| compound | symmetry | case | functional | remark | result | experimental value |
|---|---|---|---|---|---|---|
| bcc Cr | - | (111) surface plane, 6.5 Å thick | PET-OMat-S (machine-learned potential) | - | surface energy per unit area 3.6 J/m^2 | Cr (bcc, Im-3m): mean surface energy 2.2 J/m² |
| monoclinic ordered AlP<sub>0.5</sub>As<sub>0.5</sub> | No. 8 | (010) surface plane, 4.0 Å thick | DFT-PBE | - | EA 3.7 eV | - |
| stishovite (SiO2) | P42/mnm | (110) surface, 11.9 Å film | PBE+D3 | - | VBM depth below vacuum 7.8 eV | SiO2 (amorphous): ionisation energy 9.4 eV |
| Hf3CoNiSi3 | Cmc21 | - | SevenNet-l3i5 (machine-learned potential) | - | B<sub>0</sub> 179 GPa | - |
| AgInSn | P3m1 | (11-20) surface, 6.9 Å film | r2SCAN+D3(BJ) | - | DOS within ~0.2 eV of E<sub>F</sub> 0.305 states/eV per atom | - |
| tetragonal Al2 Co1 Rh1 | No. 123 | Mn<sub>Rh</sub>, substituted fraction x = 1/8 | MACE-MPA-0 (machine-learned potential) | - | substitutional energy 1.7 eV | - |
| tetragonal Bi1 Cu1 O1 Se1 | No. 129 | (100) surface plane, 7.9 Å thick | PBE+D3 | - | VBM depth below vacuum 4.3 eV | - |
| Sr2NiMoO6 | I4/m | (100) surface, 5.6 Å film | DFT-PBE | not the ground state | largest local magnetic moment (spin contribution) 1.389 μB | - |
| WSeTe | - | sheet | DFT-PBE | - | computed widest band gap in the vicinity of the Fermi level 1.444 eV; computed E<sub>LUMO</sub> − E<sub>HOMO</sub> 1.444 eV | - |
| TaSnS2Se2 | Pm | sheet, 2 layers | PBE+D3(BJ) | - | cleavage energy 0.4 J/m^2 | - |
| rutile RhO<sub>2</sub> | - | (110) surface plane, 9.5 Å thick | MACE-MPA-0 (machine-learned potential) | - | surface energy per unit area 0.8 J/m^2 | - |
| tetragonal ordered Na<sub>0.5</sub>K<sub>0.5</sub>H | No. 123 | - | DFT-PBE | - | B<sub>0</sub> 17 GPa | - |
| cubic Ni1 Pt3 Si4 Ti4 | No. 215 | - | DFT-PBE | doubtful | directional harmonic mean hole mass ⟨1/m<sub>h</sub>*⟩⁻¹ 0.825 m_0 | - |
| HgZnF4 | - | (100) film, about 10 Å thick ({110} on the underlying tetragonal axes), with Cl for the outermost F | HSE06@PBE | - | computed VBM–CBM gap 2.0 eV | - |
| cubic As1 Li3 | No. 225 | (110) surface plane, 19.5 Å thick | PBE+D3(BJ) | - | EA 2.8 eV | - |
| LaYAl2O6 | R32 | Zr substituting for Y, 1 in 4 | DFT-PBE | doubtful | largest local magnetic moment (spin contribution) 0.632 μB | - |